PET-OMat-S (machine-learned potential) run on Mo₂VTa in Cmmm, orthorhombic finished: Voigt–Reuss–Hill shear modulus = 67.60 GPa, isotropic Young's modulus in the Voigt–Reuss–Hill (VRH) scheme = 184.0 GPa, Poisson's ratio (Hill) = 0.361, longitudinal sound speed in the polycrystalline material = 5.276 km s⁻¹, isotropic aggregate VS = 2.462 km s⁻¹, θD from elastic constants = 329.1 K
SevenNet-l3i5 (machine-learned potential) run on W₂V₂CN in I4̄m2, tetragonal finished: Voigt–Reuss–Hill shear modulus = 71.66 GPa, isotropic Young's modulus in the Voigt–Reuss–Hill (VRH) scheme = 197.3 GPa, single-crystal elastic constant C11 = 524.4 GPa, single-crystal elastic constant C12 = 213.0 GPa, single-crystal elastic constant C13 = 213.8 GPa, single-crystal elastic constant C33 = 254.4 GPa
PET-OMAD-S (machine-learned potential) run on Cu2HfP2 in P-3m1 finished: Voigt–Reuss–Hill shear modulus = 45.46 GPa, isotropic Young's modulus in the Voigt–Reuss–Hill (VRH) scheme = 123.0 GPa, single-crystal elastic constant C11 = 229.3 GPa, single-crystal elastic constant C12 = 95.62 GPa, single-crystal elastic constant C13 = 92.29 GPa, single-crystal elastic constant C33 = 228.9 GPa
PET-OMat-S (machine-learned potential) run on W₂MoTa₃B₆ in C2, monoclinic finished: Voigt–Reuss–Hill shear modulus = 192.0 GPa, isotropic Young's modulus in the Voigt–Reuss–Hill (VRH) scheme = 473.2 GPa, maximum phonon frequency at Γ (simulation cell) = 659.5 1/cm, ΔH_mix relative to TaMoB₂ (Amm2) and TaWB₂ (Amm2) = -1.972 meV atom⁻¹, Poisson's ratio (Hill) = 0.232, longitudinal sound speed in the polycrystalline material = 6.358 km s⁻¹
EAM (force field) run on Pd₂Au₅Ni in C222, orthorhombic finished: Voigt–Reuss–Hill shear modulus = 36.04 GPa, isotropic Young's modulus in the Voigt–Reuss–Hill (VRH) scheme = 101.0 GPa, maximum phonon frequency at Γ (simulation cell) = 164.8 1/cm, ΔH_mix relative to Ni₃Pd (I4/mmm) and Au₃Pd (I4/mmm) = -5.428 meV atom⁻¹, Poisson's ratio (Hill) = 0.402, longitudinal sound speed in the polycrystalline material = 3.643 km s⁻¹
DFT (PBEsol) run on AlGaZnSeS₂Te in P1, triclinic finished: Voigt–Reuss–Hill shear modulus = 25.30 GPa, isotropic Young's modulus in the Voigt–Reuss–Hill (VRH) scheme = 63.66 GPa, Poisson's ratio (Hill) = 0.258, longitudinal sound speed in the polycrystalline material = 4.225 km s⁻¹, isotropic aggregate VS = 2.412 km s⁻¹
SevenNet-0 (machine-learned potential) run on AuCu₄Sc in F4̄3m, cubic finished: Voigt–Reuss–Hill shear modulus = 35.00 GPa, isotropic Young's modulus in the Voigt–Reuss–Hill (VRH) scheme = 96.24 GPa, single-crystal elastic constant C11 = 165.5 GPa, single-crystal elastic constant C12 = 109.4 GPa, single-crystal elastic constant C44 = 40.62 GPa, Poisson's ratio (Hill) = 0.375
PET-OMAD-S (machine-learned potential) run on Ga₂Zn₂ScY in P3̄m1, trigonal finished: Voigt–Reuss–Hill shear modulus = 59.65 GPa, isotropic Young's modulus in the Voigt–Reuss–Hill (VRH) scheme = 143.7 GPa, single-crystal elastic constant C11 = 181.0 GPa, single-crystal elastic constant C12 = 45.83 GPa, single-crystal elastic constant C13 = 44.27 GPa, single-crystal elastic constant C33 = 114.5 GPa
PET-OMat-S+D3(BJ) (machine-learned potential) run on Zn₃Cd₂SSe₄ in R3m, rhombohedral finished: Voigt–Reuss–Hill shear modulus = 21.23 GPa, isotropic Young's modulus in the Voigt–Reuss–Hill (VRH) scheme = 56.79 GPa, single-crystal elastic constant C11 = 90.62 GPa, single-crystal elastic constant C12 = 42.31 GPa, single-crystal elastic constant C13 = 38.46 GPa, single-crystal elastic constant C33 = 105.1 GPa
PET-MAD-S 1.6 (machine-learned potential) run on AlZr₄AsN₂ in P6̄m2, hexagonal finished: Voigt–Reuss–Hill shear modulus = 98.94 GPa, isotropic Young's modulus in the Voigt–Reuss–Hill (VRH) scheme = 241.4 GPa, single-crystal elastic constant C11 = 252.4 GPa, single-crystal elastic constant C12 = 62.88 GPa, single-crystal elastic constant C13 = 105.1 GPa, single-crystal elastic constant C33 = 245.2 GPa
PET-OMAD-S (machine-learned potential) run on ordered NbSe₀.₂₅S₀.₇₅ in P6̄m2, hexagonal finished: Voigt–Reuss–Hill shear modulus = 72.85 GPa, isotropic Young's modulus in the Voigt–Reuss–Hill (VRH) scheme = 190.4 GPa, single-crystal elastic constant C11 = 217.2 GPa, single-crystal elastic constant C12 = 114.4 GPa, single-crystal elastic constant C13 = 138.5 GPa, single-crystal elastic constant C33 = 286.2 GPa
PET-OMAD-S (machine-learned potential) run on GaCuPdBa in R3m, rhombohedral finished: Voigt–Reuss–Hill shear modulus = 17.27 GPa, isotropic Young's modulus in the Voigt–Reuss–Hill (VRH) scheme = 46.79 GPa, single-crystal elastic constant C11 = 102.3 GPa, single-crystal elastic constant C12 = 52.60 GPa, single-crystal elastic constant C13 = 27.46 GPa, single-crystal elastic constant C33 = 76.08 GPa
MACE-MPA-0 (machine-learned potential) run on AgHf₄C₂S in P6̄m2, hexagonal finished: Voigt–Reuss–Hill shear modulus = 76.17 GPa, isotropic Young's modulus in the Voigt–Reuss–Hill (VRH) scheme = 194.5 GPa, single-crystal elastic constant C11 = 268.9 GPa, single-crystal elastic constant C12 = 95.98 GPa, single-crystal elastic constant C13 = 91.09 GPa, single-crystal elastic constant C33 = 219.1 GPa
SevenNet-l3i5 (machine-learned potential) run on Ru₃As₂P₁₀ in P1, triclinic finished: Voigt–Reuss–Hill shear modulus = 46.20 GPa, isotropic Young's modulus in the Voigt–Reuss–Hill (VRH) scheme = 124.1 GPa, maximum phonon frequency at Γ (simulation cell) = 443.9 1/cm, ΔH_mix relative to RuP₄ (P1̄) and RuAs₄ (P1̄) = 24.71 meV atom⁻¹, Poisson's ratio (Hill) = 0.343, longitudinal sound speed in the polycrystalline material = 6.122 km s⁻¹
DFT (PBEsol) run on Ag₄KCsRb₂Se₄ in C2/m, monoclinic finished: Voigt–Reuss–Hill shear modulus = 16.60 GPa, isotropic Young's modulus in the Voigt–Reuss–Hill (VRH) scheme = 42.41 GPa, Poisson's ratio (Hill) = 0.277, longitudinal sound speed in the polycrystalline material = 3.217 km s⁻¹, isotropic aggregate VS = 1.785 km s⁻¹, θD from elastic constants = 192.8 K
PET-OMAD-S (machine-learned potential) run on Ti6AuTe2 in P-62m finished: Voigt–Reuss–Hill shear modulus = 47.35 GPa, isotropic Young's modulus in the Voigt–Reuss–Hill (VRH) scheme = 126.3 GPa, single-crystal elastic constant C11 = 200.2 GPa, single-crystal elastic constant C12 = 88.35 GPa, single-crystal elastic constant C13 = 103.3 GPa, single-crystal elastic constant C33 = 151.6 GPa